DFT results

According to r²SCAN, an O atom (bonded to 3 Zn; to 4 Zn without the defect; 2.96 Å from the defect) at interstitial H (charge -1; as H on metal; nearest metals Zn at 1.6 Å, Zn at 1.6 Å, Zn at 2.6 Å, Zn at 2.8 Å and Zn at 3.5 Å) in amorphous ternary oxide containing gallium and zinc in a mole ratio of 1 to 2 (remark: not checked against measurements; a learned potential made the glass; usually not the lowest form at this charge; includes a lasting rearrangement of the glass; without the cell's charged background, about 0.2 eV higher per unit of positive charge; with the core hole its sign may differ) has an initial-state O 1s binding-energy shift (relative to its element's mean in the defect-free film) of -0.57 eV and an initial-state O 1s binding-energy shift (relative to the same atom without the defect) of -0.51 eV.
According to r²SCAN, an O atom (bonded to 1 In and 3 Zn; 2.80 Å from the defect) at interstitial H (charge -1; as H on metal; nearest metals Zn at 1.7 Å, In at 2.3 Å, In at 2.4 Å, In at 2.5 Å and In at 3.0 Å) in non-crystalline In–Ga–Zn oxide with [In]:[Ga]:[Zn] = 4:1:1 (remark: not checked against measurements; a learned potential made the glass; usually not the lowest form at this charge; includes a lasting rearrangement of the glass; without the cell's charged background, about 0.2 eV higher per unit of positive charge; with the core hole its sign may differ) has an initial-state O 1s binding-energy shift (relative to its element's mean in the defect-free film) of -0.20 eV and an initial-state O 1s binding-energy shift (relative to the same atom without the defect) of -0.05 eV.
At the r²SCAN level, an O atom (bonded to 1 In and 3 Zn; to 1 In, 1 Ga and 2 Zn without the defect; 2.63 Å from the defect) at an O vacancy holding one H (charge -1; as H on metal; the missing O was bonded to 1 In, 1 Ga and 2 Zn; nearest metals Zn at 2.0 Å, Ga at 2.0 Å, In at 2.1 Å, Zn at 2.3 Å and Zn at 3.4 Å) in non-crystalline In–Ga–Zn oxide with [In]:[Ga]:[Zn] = 1:1:2 (remark: not checked against measurements; a learned potential made the glass; it may ionize in a larger cell; metals trap two of the electrons, and in HSE06 such forms are almost never as stable as charge +1; without the cell's charged background, about 0.2 eV higher per unit of positive charge; with the core hole its sign may differ) shows an initial-state O 1s binding-energy shift (relative to its element's mean in the defect-free film) of -0.04 eV and an initial-state O 1s binding-energy shift (relative to the same atom without the defect) of 0.14 eV.
According to r²SCAN, an O atom (bonded to 2 In, 1 Ga and 1 Zn; 2.80 Å from the defect) at interstitial H (charge -1; as H on metal; nearest metals Zn at 1.6 Å, Ga at 2.0 Å, Zn at 2.2 Å, Zn at 2.8 Å and Ga at 2.9 Å) in amorphous InGaZnO4 (cooled at 3 K/ps) (remark: not checked against measurements; a learned potential made the glass; usually not the lowest form at this charge; without the cell's charged background, about 0.2 eV higher per unit of positive charge; with the core hole its sign may differ) has an initial-state O 1s binding-energy shift (relative to its element's mean in the defect-free film) of -0.16 eV and an initial-state O 1s binding-energy shift (relative to the same atom without the defect) of 0.24 eV.
According to r²SCAN, an O atom (bonded to 3 In and 1 Zn; 2.93 Å from the defect) at interstitial H (charge -1; as H on metal; nearest metals In at 1.8 Å, In at 2.0 Å, Zn at 3.0 Å, Zn at 3.0 Å and Zn at 3.2 Å) in non-crystalline In–Ga–Zn oxide with [In]:[Ga]:[Zn] = 1:1:4 (remark: not checked against measurements; a learned potential made the glass; usually not the lowest form at this charge; includes a lasting rearrangement of the glass; without the cell's charged background, about 0.2 eV higher per unit of positive charge; with the core hole its sign may differ) has an initial-state O 1s binding-energy shift (relative to its element's mean in the defect-free film) of -0.29 eV and an initial-state O 1s binding-energy shift (relative to the same atom without the defect) of 0.02 eV.
According to r²SCAN, an O atom (bonded to 3 Ga; 3.25 Å from the defect) at an O vacancy holding one H (charge -1; as H on metal; the missing O was bonded to 1 In and 2 Ga; nearest metals Ga at 1.5 Å, In at 1.6 Å, Ga at 2.3 Å, Ga at 3.3 Å and Zn at 3.6 Å) in non-crystalline In–Ga–Zn oxide with [In]:[Ga]:[Zn] = 1:4:1 (remark: not checked against measurements; a learned potential made the glass; metals trap two of the electrons, and in HSE06 such forms are almost never as stable as charge +1; without the cell's charged background, about 0.2 eV higher per unit of positive charge; with the core hole its sign may differ) has an initial-state O 1s binding-energy shift (relative to its element's mean in the defect-free film) of -0.28 eV and an initial-state O 1s binding-energy shift (relative to the same atom without the defect) of 0.03 eV.
According to r²SCAN, an O atom (bonded to 3 In and 1 Zn; 3.70 Å from the defect) at interstitial H (charge -1; as a hydroxyl; nearest metals Zn at 2.3 Å, Zn at 2.4 Å, Zn at 2.5 Å, In at 2.5 Å and Zn at 2.7 Å) in amorphous In-Ga-Zn oxide (In:Ga:Zn = 2:1:3) (remark: not checked against measurements; a learned potential made the glass; it may ionize in a larger cell; metals trap two of the electrons, and in HSE06 such forms are almost never as stable as charge +1; includes a lasting rearrangement of the glass; without the cell's charged background, about 0.2 eV higher per unit of positive charge; with the core hole its sign may differ) has an initial-state O 1s binding-energy shift (relative to its element's mean in the defect-free film) of -0.01 eV and an initial-state O 1s binding-energy shift (relative to the same atom without the defect) of 0.02 eV.
According to r²SCAN, an O atom (bonded to 2 In and 2 Zn; to 2 In and 1 Zn without the defect; 3.36 Å from the defect) at an O vacancy (charge 0; the missing O was bonded to 1 In and 3 Zn; nearest metals Zn at 1.7 Å, In at 1.9 Å, Zn at 2.1 Å, Zn at 2.4 Å and Zn at 3.2 Å) in amorphous In-Zn oxide (In:Zn = 1:3) (remark: not checked against measurements; a learned potential made the glass; it may ionize in a larger cell; with the core hole its sign may differ) has an initial-state O 1s binding-energy shift (relative to its element's mean in the defect-free film) of -0.28 eV and an initial-state O 1s binding-energy shift (relative to the same atom without the defect) of -0.04 eV.
At the r²SCAN level, an O atom (bonded to 1 In and 3 Zn; 3.30 Å from the defect) at an O vacancy (charge +2; the missing O was bonded to 1 In, 1 Ga and 2 Zn; nearest metals Zn at 1.9 Å, Ga at 2.0 Å, In at 2.0 Å, Zn at 2.7 Å and Zn at 3.7 Å) in amorphous In-Ga-Zn oxide (In:Ga:Zn = 2:1:1) (remark: not checked against measurements; a learned potential made the glass; includes a lasting rearrangement of the glass; without the cell's charged background, about 0.2 eV higher per unit of positive charge; with the core hole its sign may differ) shows an initial-state O 1s binding-energy shift (relative to its element's mean in the defect-free film) of 0.24 eV and an initial-state O 1s binding-energy shift (relative to the same atom without the defect) of 0.15 eV.
At the r²SCAN level, an O atom (bonded to 3 Ga; 2.85 Å from the defect) at an O vacancy (charge 0; the missing O was bonded to 4 Ga; nearest metals Ga at 1.8 Å, Ga at 2.1 Å, Ga at 2.3 Å, Ga at 2.3 Å and Ga at 3.2 Å) in amorphous ternary oxide containing indium and gallium in a mole ratio of 1 to 2 (remark: not checked against measurements; a learned potential made the glass; with the core hole its sign may differ) shows an initial-state O 1s binding-energy shift (relative to its element's mean in the defect-free film) of 0.34 eV and an initial-state O 1s binding-energy shift (relative to the same atom without the defect) of 0.30 eV.
At the r²SCAN level, an O atom (bonded to 1 Ga and 3 Zn; 2.76 Å from the defect) at an O vacancy (charge +2; the missing O was bonded to 2 Ga and 2 Zn; nearest metals Zn at 2.4 Å, Ga at 2.4 Å, Zn at 2.5 Å, Ga at 3.0 Å and Zn at 3.1 Å) in amorphous In-Ga-Zn oxide (In:Ga:Zn = 1:3:6) (remark: not checked against measurements; a learned potential made the glass; without the cell's charged background, about 0.2 eV higher per unit of positive charge; with the core hole its sign may differ) shows an initial-state O 1s binding-energy shift (relative to its element's mean in the defect-free film) of -0.18 eV and an initial-state O 1s binding-energy shift (relative to the same atom without the defect) of 0.30 eV.
According to r²SCAN, an O atom (bonded to 2 In and 1 Ga; 3.70 Å from the defect) at interstitial H (charge +1; as a hydroxyl; nearest metals Zn at 2.3 Å, In at 2.4 Å, Ga at 2.5 Å, Zn at 2.7 Å and In at 3.0 Å) in non-crystalline In–Ga–Zn oxide with [In]:[Ga]:[Zn] = 4:2:3 (remark: not checked against measurements; a learned potential made the glass; includes a lasting rearrangement of the glass; without the cell's charged background, about 0.2 eV higher per unit of positive charge; with the core hole its sign may differ) has an initial-state O 1s binding-energy shift (relative to its element's mean in the defect-free film) of -0.36 eV and an initial-state O 1s binding-energy shift (relative to the same atom without the defect) of 0.01 eV.
According to r²SCAN, an O atom (bonded to 3 In and 1 Zn; 3.02 Å from the defect) at an O vacancy (charge +2; the missing O was bonded to 3 In and 1 Zn; nearest metals Zn at 1.9 Å, In at 2.1 Å, In at 2.4 Å, In at 2.9 Å and In at 3.3 Å) in amorphous In-Zn oxide (In:Zn = 2:1) (remark: not checked against measurements; a learned potential made the glass; includes a lasting rearrangement of the glass; without the cell's charged background, about 0.2 eV higher per unit of positive charge; with the core hole its sign may differ) has an initial-state O 1s binding-energy shift (relative to its element's mean in the defect-free film) of 0.34 eV and an initial-state O 1s binding-energy shift (relative to the same atom without the defect) of 0.34 eV.
According to r²SCAN, an O atom (neighbours Zn at 1.93 Å (which has 4 O), Zn at 2.11 Å (4 O), In at 2.18 Å (5 O), In at 2.33 Å (5 O); 2.49 Å from the defect) at an O vacancy (charge +2; the missing O was bonded to 1 In and 3 Zn; nearest metals Zn at 2.2 Å, In at 2.3 Å, Zn at 2.5 Å, Zn at 2.5 Å and Zn at 3.4 Å) in non-crystalline In–Ga–Zn oxide with [In]:[Ga]:[Zn] = 3:1:2 (remark: not checked against measurements; a learned potential made the glass; without the cell's charged background, about 0.2 eV higher per unit of positive charge; with the core hole its sign may differ) has an initial-state O 1s binding-energy shift (relative to its element's mean in the defect-free film) of 0.51 eV and an initial-state O 1s binding-energy shift (relative to the same atom without the defect) of 0.82 eV.
At the r²SCAN level, an O atom (bonded to 2 In, 1 Ga and 1 Zn; 3.61 Å from the defect) at an O vacancy holding one H (charge -1; as H on metal; the missing O was bonded to 2 In and 1 Ga; nearest metals Ga at 1.6 Å, In at 1.9 Å, In at 2.3 Å, In at 3.2 Å and Zn at 3.3 Å) in amorphous In-Ga-Zn oxide (In:Ga:Zn = 1:2:1) (remark: not checked against measurements; a learned potential made the glass; metals trap two of the electrons, and in HSE06 such forms are almost never as stable as charge +1; without the cell's charged background, about 0.2 eV higher per unit of positive charge; with the core hole its sign may differ) shows an initial-state O 1s binding-energy shift (relative to its element's mean in the defect-free film) of -0.05 eV and an initial-state O 1s binding-energy shift (relative to the same atom without the defect) of -0.06 eV.
At the r²SCAN level, an O atom (bonded to 4 In; 3.61 Å from the defect) at interstitial H (charge -1; as a hydroxyl; nearest metals Zn at 2.7 Å, In at 2.8 Å, In at 2.8 Å, In at 2.8 Å and Zn at 2.9 Å) in non-crystalline In–Ga–Zn oxide with [In]:[Ga]:[Zn] = 5:1:3 (remark: not checked against measurements; a learned potential made the glass; it may ionize in a larger cell; metals trap two of the electrons, and in HSE06 such forms are almost never as stable as charge +1; includes a lasting rearrangement of the glass; without the cell's charged background, about 0.2 eV higher per unit of positive charge; with the core hole its sign may differ) shows an initial-state O 1s binding-energy shift (relative to its element's mean in the defect-free film) of 0.07 eV and an initial-state O 1s binding-energy shift (relative to the same atom without the defect) of 0.25 eV.
According to r²SCAN, an O atom (bonded to 3 Ga; 3.15 Å from the defect) at an O vacancy holding two H (charge +2; as one H on metal and a hydroxyl; the missing O was bonded to 3 Ga; nearest metals Ga at 1.8 Å, Ga at 1.9 Å, Ga at 2.2 Å, Ga at 3.4 Å and Ga at 3.7 Å) in amorphous ternary oxide containing gallium and zinc in a mole ratio of 5 to 1 (remark: not checked against measurements; a learned potential made the glass; without the cell's charged background, about 0.2 eV higher per unit of positive charge; with the core hole its sign may differ) has an initial-state O 1s binding-energy shift (relative to its element's mean in the defect-free film) of 0.67 eV and an initial-state O 1s binding-energy shift (relative to the same atom without the defect) of 0.18 eV.
At the r²SCAN level, an O atom (bonded to 1 In and 2 Ga; 2.91 Å from the defect) at an O vacancy holding one H (charge -1; as H on metal; the missing O was bonded to 1 Ga and 3 Zn; nearest metals Ga at 1.6 Å, Zn at 1.6 Å, Ga at 2.0 Å, Ga at 3.2 Å and Ga at 3.3 Å) in non-crystalline In–Ga–Zn oxide with [In]:[Ga]:[Zn] = 1:3:2 (remark: not checked against measurements; a learned potential made the glass; it may ionize in a larger cell; metals trap two of the electrons, and in HSE06 such forms are almost never as stable as charge +1; without the cell's charged background, about 0.2 eV higher per unit of positive charge; with the core hole its sign may differ) shows an initial-state O 1s binding-energy shift (relative to its element's mean in the defect-free film) of -0.73 eV and an initial-state O 1s binding-energy shift (relative to the same atom without the defect) of -0.19 eV.
At the r²SCAN level, an O atom (bonded to 3 Ga; 3.52 Å from the defect) at interstitial H (charge -1; as a hydroxyl; nearest metals Ga at 2.3 Å, Ga at 2.5 Å, Ga at 2.6 Å, Ga at 2.9 Å and Ga at 3.2 Å) in Ga₂O₃ in the amorphous state (remark: not checked against measurements; a learned potential made the glass; metals trap two of the electrons, and in HSE06 such forms are almost never as stable as charge +1; includes a lasting rearrangement of the glass; without the cell's charged background, about 0.2 eV higher per unit of positive charge; with the core hole its sign may differ) shows an initial-state O 1s binding-energy shift (relative to its element's mean in the defect-free film) of 0.12 eV and an initial-state O 1s binding-energy shift (relative to the same atom without the defect) of 0.09 eV.
According to r²SCAN, an O atom (bonded to 3 Ga; 2.87 Å from the defect) at interstitial H (charge +1; as a hydroxyl; nearest metals Ga at 2.6 Å, In at 2.6 Å, Ga at 2.7 Å, In at 2.8 Å and In at 3.0 Å) in amorphous In-Ga-Zn oxide (In:Ga:Zn = 2:3:1) (remark: not checked against measurements; a learned potential made the glass; without the cell's charged background, about 0.2 eV higher per unit of positive charge; with the core hole its sign may differ) has an initial-state O 1s binding-energy shift (relative to its element's mean in the defect-free film) of 0.74 eV and an initial-state O 1s binding-energy shift (relative to the same atom without the defect) of -0.11 eV.
According to r²SCAN, an O atom (bonded to 3 In and 1 Zn; 3.55 Å from the defect) at an O vacancy holding two H (charge +2; as one H on metal and a hydroxyl; the missing O was bonded to 3 In; nearest metals In at 2.1 Å, In at 2.1 Å, In at 2.3 Å, In at 3.4 Å and In at 3.6 Å) in amorphous In-Zn oxide (In:Zn = 5:1) (remark: not checked against measurements; a learned potential made the glass; includes a lasting rearrangement of the glass; without the cell's charged background, about 0.2 eV higher per unit of positive charge; with the core hole its sign may differ) has an initial-state O 1s binding-energy shift (relative to its element's mean in the defect-free film) of 0.33 eV and an initial-state O 1s binding-energy shift (relative to the same atom without the defect) of -0.05 eV.
According to r²SCAN, an O atom (bonded to 3 In; 3.32 Å from the defect) at an O vacancy holding one H (charge -1; as H on metal; the missing O was bonded to 3 In; nearest metals In at 1.4 Å, In at 1.9 Å, In at 2.3 Å, In at 3.1 Å and In at 3.8 Å) in In₂O₃ in the amorphous state (remark: not checked against measurements; a learned potential made the glass; metals trap two of the electrons, and in HSE06 such forms are almost never as stable as charge +1; without the cell's charged background, about 0.2 eV higher per unit of positive charge; with the core hole its sign may differ) has an initial-state O 1s binding-energy shift (relative to its element's mean in the defect-free film) of -0.27 eV and an initial-state O 1s binding-energy shift (relative to the same atom without the defect) of -0.04 eV.
At the r²SCAN level, an O atom (bonded to 3 In and 1 Ga; 3.59 Å from the defect) at an O vacancy (charge 0; the missing O was bonded to 2 In and 1 Ga; nearest metals In at 1.7 Å, In at 1.8 Å, Ga at 2.4 Å, In at 3.0 Å and Ga at 3.4 Å) in amorphous In-Ga-Zn oxide (In:Ga:Zn = 3:2:1) (remark: not checked against measurements; a learned potential made the glass; with the core hole its sign may differ) shows an initial-state O 1s binding-energy shift (relative to its element's mean in the defect-free film) of -0.59 eV and an initial-state O 1s binding-energy shift (relative to the same atom without the defect) of -0.29 eV.
At the PBEsol on HSE06 geometries level, the model's only O atom bonded to one H and one Si in the amorphous SiO2 in a stack of SiO₂/Si₀.₇₅Ge₀.₂₅(001) stack with the Si₀.₇₅Ge₀.₂₅ coherently strained to silicon (remark: atoms' shifts narrowly missed their lab check; one small model of the interface; the alloy is an ordered stand-in) shows an initial-state O 1s binding-energy shift (relative to the mean line inside the amorphous SiO2) of -0.58 eV.